DFT results

crystal  space group  case  functional  remark  result
MgO  Fm-3m  As on Mg's site  r2SCAN with HSE06 band edges  the host's gap may be too narrow  trap level E_t − E_v (+1/0) 5.37 eV; trap depth E_c − E_t (+1/0) 1.16 eV
substitutional nitrogen impurity (N_O) in amorphous InGaZnO4  -  oxygen site, original nearest neighbors: Zn 1.96 Å, In 2.03 Å, In 2.08 Å  HSE06 (relaxed in HSE06)  a learned potential made the glass; not checked against measurements, and a related check on crystals missed; one site in one model  defect correlation energy U_eff 1.25 eV
4H-SiC  P63mc  Zn on Si's site, 4H polytype, hexagonal (h) Si site, neutral, 2 unpaired electrons, 1e20 defects/cm³, averaged over directions  PBEsol (partly with r2SCAN force constants) + T-matrix and Boltzmann transport  the same calculation in r2SCAN missed its lab check; leaves out scattering by the defect's spin or reorientation; rough, as its electronic state depends on the k-points; sensitive to a small gap between the defect's levels  LTC at 300 K with a 20 nm boundary MFP 23.0 W/m·K; LTC at 300 K with a 100 nm boundary MFP 46.1 W/m·K; LTC at 300 K with a 1000 nm boundary MFP 78.7 W/m·K
gaseous MoCp(OH)2⁺  -  singlet, cation of: (cyclopentadienyl)dihydroxomolybdenum  r2SCAN-D4//ωB97X-D3(BJ)  a ground state's spin is unsure  triplet energy relative to the singlet (without ZPE) -0.03 eV
gas-phase dissociation Hf(EtCp)(NMe2)3⁺ → Hf(EtCp)(NMe2)2 + NMe2⁺  -  -  ωB97M-V//ωB97X-D3(BJ)  not checked against measurements; a ground state's spin is unsure; the ion is taken intact, though it has a lower isomer  reaction energy for dissociation at 0 K 6.05 eV
gas-phase dissociative electron attachment e⁻ + PGMEA → CH3CHOC(O)CH3⁻ + CH2OMe  -  parent molecule: 1-methoxy-2-propyl acetate  PBE0-D3(BJ)//ωB97X-D3(BJ)  not checked against measurements  0 K thermochemical limit for the reaction 3.14 eV
wurtzite zinc(II) oxide  -  S_O-Ag_Zn associate, charge +3, atom: Ag with 3 O at 2.27 to 2.73 Å, 1 S at 2.32 Å and 4 Zn at 2.54 to 2.81 Å, part of the defect  PBEsol ΔSCF on r2SCAN geometries  such values missed their lab check, which had only other elements  Ag 3d core-level binding energy shift relative to substitutional Ag on the Zn site in charge state -1 3.44 eV
gas-phase dissociative ionization e⁻ + AlMe2(SiMe3) → AlMe2 + SiMe3⁺ + 2 e⁻  -  -  PBE0-D3(BJ)//ωB97X-D3(BJ)  not checked against measurements  0 K thermochemical limit for the reaction 9.06 eV
the aqueous cleavage of the Sn-O bond of Sn(OH)3-OSn(OH)3 (a cluster model of SnO2) by OH⁻  -  3 further explicit waters, etchant at 1 mol/L, hydrolysis  B3LYP-D4/C-PCM  this method missed its lab check; the metal has fewer neighbors than in many solids, so may react far more easily than its film; the metal may hold too few waters; ωB97M-V's barriers on metals are below measured ones; forms with a further bridge, which can be much lower, were left out  Gibbs free energy increase at 25 °C between the two points that define the ωB97M-V barrier 43.4 kJ/mol
Cd(OH)4²⁻ (aq)  -  singlet with a tetrahedral ligand arrangement  B3LYP-D4/C-PCM with no outer waters  a structure keeps a stray imaginary mode  length of the O–H bond to the most positive H atom 0.968 Å; ZPE 117.7 kJ/mol; harmonic Cd–ligand symmetric stretching frequency 382 cm⁻¹; Cd coordination number 4
S_Zr point defect in suspended monolayer 1T-ZrS2  -  -  r2SCAN+rVV10 with spin–orbit coupling  such values missed their lab check  trap level E_t − E_v (0/−2) 1.48 eV; trap depth E_c − E_t (0/−2) 0.01 eV; ε(0/-2) − E_vac -5.28 eV
amorphous SiO2 film surface with an areal OH density of 4.1/nm²  -  reaction EtSH → SEt* + H* (by S-H scission, opening one of the surface's Si-O bonds; EtSH = ethanethiol), A = 1.45 nm² per cell  r2SCAN+rVV10  one patch of a glass that a learned potential made; the slab has a lower form  r(H–O) for the bond formed, product structure 0.97 Å; r(S–Si) for the bond formed, product structure 2.12 Å
third intermediate in the aqueous cleavage of the Si-Si bond of Si(NH2)3-SiH3 (a cluster model of silicon-rich nitride) by HF  -  3 further explicit waters, etchant at 1 mol/L, associative path; at this point: adduct  B3LYP-D4/C-PCM  -  Si(central)–Si(leaving) bond length 2.365 Å; Si–O distance to the incoming group 1.658 Å; entering group–reaction centre–leaving group bond angle 117 °
free pair of neutral magnesium and zirconium atoms  -  lowest state found, impact parameter b = 0, vs. E_cm  scalar-relativistic MP2  not checked against measurements; less sure, as one determinant describes the pair poorly  r_min at 1 eV 2.374 Å
adsorbate-free β-Si3N4(0001)  -  C atom (in C4H11NSi; bonded to 2 H and Si, and to Si of the surface) of reacted SiMe3(NMe2) (split into C4H11NSi (on N and Si), H (on N) and CH3 (on Si)), θ = 0.67 nm⁻²  r2SCAN ΔSCF on r2SCAN+rVV10 geometries  not checked against measurements; the surface is metastable, as it has a lower form; other products may be lower  ΔBE(C 1s) vs. C bonded to 3 H and 1 Si in Me3SiNMe2(g) -0.14 eV; ΔBE_initial(C 1s) vs. C bonded to 3 H and Si in SiMe3(NMe2)(g) 1.77 eV; C 1s XPS shift, final-state part (ref. C bonded to 3 H and 1 Si in SiMe3(NMe2) gas) -1.91 eV
YAl3N4  Cm  Mo_Y defect, ordered phase of the alloy  r2SCAN with HSE06 band edges  such peaks were too low in GaN  peak photon energy emitted if hole capture by the +1 charge state is radiative 1.38 eV
inward H diffusion at stepped Ir(211)  -  9.6 H/nm² (7/cell), weakest-bound adatom, surface → subsurface (≤ 2.15 Å deep), most stable site of each, rest on the surface  BEEF-vdW on rescaled rev-vdW-DF2 geometries  not checked against measurements  overall activation energy (no ZPE) 1.30 eV
gas-phase DEA pathway from TiF3(OH) to the fragment anion OH⁻ and its neutral counterpart TiF3  -  -  B2GP-PLYP-D3(BJ)//ωB97X-D3(BJ)  not checked against measurements  0 K thermochemical limit for the reaction 2.86 eV
gas-phase reaction Al(NiPr2)3 → AlH(NiPr2)2 + iPrN=CMe2  -  -  transition-state theory on ωB97M(2)//PBE0-D3(BJ)  not checked against measurements  lg(k∞/s⁻¹) at T = 200 °C -3.2; lg(k∞/s⁻¹) at T = 300 °C -0.4; lg(k∞/s⁻¹) at T = 400 °C 1.6
YCoGa5  P4/mmm  after r2SCAN structural relaxation  DFT-r2SCAN  -  product of bulk resistivity and electron mean free path for current along a, with constant mean free path 14.0 ×10⁻¹⁶ Ω m²; resistivity–mean free path product for transport along c, constant-λ approximation 27.4 ×10⁻¹⁶ Ω m²; ρ_0λ from the directionally averaged conductivity in the constant-mean-free-path approximation 16.7 ×10⁻¹⁶ Ω m²
twofold-coordinated N with a dangling bond (bonded to two Si) near the Si3N4/Si(111) interface  -  within non-crystalline Si3N4, 0.8 Å from interface no. 1  DFT-HSE06  one site in one model; the glass itself may hold the carrier; this method missed its lab check  unrelaxed charge transition level (0 → -1, initial-state geometry) with respect to the valence band top of Si 0.42 eV; structural relaxation energy after vertical charging, q = 0 to q = -1 0.22 eV; ΔQ (0/-1) 1.2 amu^½ Å
gas-phase ion-pair formation e⁻ + GaMe2(NMe2) → GaMe2⁺ + NMe2⁻ + e⁻  -  -  CCSD(T)//ωB97X-D3(BJ)  not checked against measurements  0 K thermochemical limit for the reaction 9.01 eV
organosilicate glass (SiCOH) with two methyl groups to three Si (modelled as Si27C18O45H54)  -  reaction Si-CH3 + H2O → Si-OH + CH4 of one molecule with one Si-CH3 bond, at one 1.84 Å bond picked as typical, with the attacked Si bonded to 3 O and 1 C, and the leaving C to 3 H and 1 Si at angles of 110°, 111° and 111° to the bond  r2SCAN+rVV10  this method missed its lab check on reaction energies; the glass is a bond-switching model  ΔE_r (free gas + empty glass → reacted glass + free gaseous byproduct, < 0 if favorable) -1.15 eV
a-InGaZnO (In:Ga:Zn = 4:1:1)  -  O atom (bonded to 2 In, 1 Ga and 1 Zn; 3.50 Å from the defect) at interstitial H (charge -1; as a hydroxyl; nearest metals In at 2.5 Å, Zn at 2.6 Å, In at 2.7 Å, In at 2.7 Å and In at 3.0 Å)  LAK on r2SCAN geometries  such values missed their lab check; a learned potential made the glass; it may ionize in a larger cell; metals trap two of the electrons, and in HSE06 such forms are almost never as stable as charge +1  ¹⁷O quadrupolar coupling constant C_Q -2.04 MHz
amorphous In-Ga-Zn oxide (In:Ga:Zn = 3:1:2)  -  O atom (bonded to 1 In, 1 Ga and 1 Zn; 2.75 Å from the defect) at an O vacancy holding two H (charge 0; as two H on metals; the missing O was bonded to 2 In and 1 Ga; nearest metals Ga at 1.8 Å, In at 2.1 Å, In at 2.4 Å, Ga at 3.4 Å and Zn at 3.5 Å)  DFT-r2SCAN  not checked against measurements; a learned potential made the glass; with the core hole its sign may differ  initial-state ΔBE(O 1s) vs. the O mean in the defect-free film 0.26 eV; O 1s BE shift (initial state only, same atom, defective minus pristine) 0.03 eV
reaction cyclo[CH(SiH2)CHCHCHCH]* → cyclo[CH(SiH)CHCHCHCH]* + H* on Si-terminated Mo3Si(110)  -  -  RPBE//rev-vdW-DF2  the top lies below the separated reactants or products  activation energy from the adsorbed reactant -0.03 eV
clean Mo(110)  -  reaction [C4H9S]* + TaCl5 → Cl* + [C4H9S]TaCl4* at a full inhibitor layer of butanethiol (bound by BuSH → C4H9S* + ½ H2; 5.9 per nm²), less one molecule per cell,, A = 1.54 nm² per cell  r2SCAN+rVV10  -  q_Bader of the reacting Mo atom at the transition state 0.15 e; q_Bader of the reacting S atom at the transition state -0.64 e; q_Bader of the reacting Ta atom at the transition state 1.80 e; q_Bader of the reacting Cl atom at the transition state -0.64 e
gaseous Nb(NtBu)(OH)  -  name: (tert-butylimido)(hydroxo)niobium  binary-encounter-Bethe (BEB) theory on Hartree-Fock orbitals with an ωB97M-V threshold  not checked against measurements; Hartree-Fock's electronic state may differ from DFT's; a ground state's spin is unsure  total electron-impact ionization cross section at 50 eV 18.5 Å²; total electron-impact ionization cross section at 70 eV 19.5 Å²; total electron-impact ionization cross section at 100 eV 19.1 Å²; total electron-impact ionization cross section at 200 eV 15.2 Å²; total electron-impact ionization cross section at 500 eV 9.00 Å²; total electron-impact ionization cross section at 1000 eV 5.47 Å²
ZnCl_ads → Zn_ads + Cl_ads on the (111) surface of copper  -  -  harmonic transition-state theory on rev-vdW-DF2  this method missed its lab check on barriers  200 °C forward rate constant, log10(k/s⁻¹) 9.8; 300 °C forward rate constant, log10(k/s⁻¹) 10.2; 400 °C forward rate constant, log10(k/s⁻¹) 10.5; log10 of the reverse rate constant in s⁻¹ at 300 °C, per site at unit coverages 11.9
N2 on the Si-terminated (111) surface of CoSi2  -  -  optB88-vdW//rev-vdW-DF2  the same calculation in rev-vdW-DF2 missed its lab check on binding energies  harmonic Gibbs free energy of adsorption at 10 Pa and 200 °C 0.73 eV; harmonic Gibbs free energy of adsorption at 10 Pa and 300 °C 0.90 eV; harmonic Gibbs free energy of adsorption at 10 Pa and 400 °C 1.06 eV
ZrO2 (polar orthorhombic Pca2₁) doped with Gd on 6.25% of the cation sublattice and charge-balanced by vacancies on 1.56% of O sites  -  (001)-oriented film at +2% epitaxial strain, biaxial, one Zr30Gd2O63 special quasirandom structure, uniform switching through the t-phase  DFT (LDA)  not checked against measurements; the tetragonal structure is no minimum here, so the path may pass by others  switching barrier E_b 29.0 meV per formula unit; energy difference between the reversed and initial states at fixed dopant positions 12.7 meV per formula unit; c-axis spontaneous polarization, half the polarization change on switching 45.5 μC/cm²
O vacancy in a stack of orthorhombic Hf0.5Zr0.5O2 between W(001) electrodes with 6.0 more O per nm²  -  interface 2, 1.4 Å from the electrode's outermost plane, site bonded to 1 Hf and 2 W, 7.5×10¹³ /cm²  DFT-r2SCAN  one site in one model; the defect moves or rebonds away from this site; includes another atom's leaving its site; not checked against measurements  defect formation energy for electrons exchanged with the electrode Fermi level, with respect to O2 molecules 3.91 eV; E_scav(O), this site → interstitial in the electrode interior (negative = exothermic) 3.81 eV; ΔE for O transfer from this site to the nearest interface (negative = exothermic) 0.67 eV